crystal; space group; functional; theoretical band gap with spin-orbit coupling [eV]
Bi2SbSe3; #164; r2SCAN+rVV10; 0.00